Computed values

| compound | system | method | remark | formation energy with EF at the electrode Fermi level, relative to N2 and O2 molecules [eV] |
|---|---|---|---|---|
| N_O in the TiN(111)/m-HfO2(001)/TiN(111) stack | interface 1, 1.1 Å from the electrode's outermost plane, site bonded to 2 Hf and 1 Ti, 6.3×10¹³ /cm² | DFT (r2SCAN) | one site in one model; the defect moves or rebonds away from this site; not checked against measurements | 2.83 |